Al₄Co₃ (Cm) | WC | density of electronic states g(E) within roughly 0.2 eV on either side of the Fermi level: 0.626 states/eV per atom
FeGe₃La (I4mm) | rev-vdW-DF2 | density of electronic states g(E) within roughly 0.2 eV on either side of the Fermi level: 0.495 states/eV per atom
NbCrSe2 (P-6m2), +2% biaxial strain in the (10-10) plane | r2SCAN meta-GGA (remark: not the ground state) | density of electronic states g(E) within roughly 0.2 eV on either side of the Fermi level: 0.384 states/eV per atom | ⟨vF⟩: 3.194 10⁵ m/s | spin polarisation near the Fermi level: 31.90 % | highest spin magnetic moment among all atomic sites: 3.931 μ_B
CPb₂Si (Pmm2) | optB88-vdW | density of electronic states g(E) within roughly 0.2 eV on either side of the Fermi level: 0.347 states/eV per atom | ⟨vF⟩: 8.360 10⁵ m/s
CdMnTe2 (P-3m1), -3% uniaxial strain along [0001] | DFT (PBEsol) | density of electronic states g(E) within roughly 0.2 eV on either side of the Fermi level: 0.650 states/eV per atom | ⟨vF⟩: 3.578 10⁵ m/s | spin polarisation near the Fermi level: -7.43 % | highest spin magnetic moment among all atomic sites: 3.897 μ_B
CdO₄Sn₃ (Pm3̄m), lattice fixed to that of CdNi₃O₄ | TPSS | density of electronic states g(E) within roughly 0.2 eV on either side of the Fermi level: 0.151 states/eV per atom
BaMnSTe (Pmm2) | DFT (PBEsol) | density of electronic states g(E) within roughly 0.2 eV on either side of the Fermi level: 0.343 states/eV per atom | spin polarisation near the Fermi level: -32.96 % | highest spin magnetic moment among all atomic sites: 4.083 μ_B
InPd (R3̄m) | r2SCAN+rVV10 | density of electronic states g(E) within roughly 0.2 eV on either side of the Fermi level: 0.378 states/eV per atom | ⟨vF⟩: 8.713 10⁵ m/s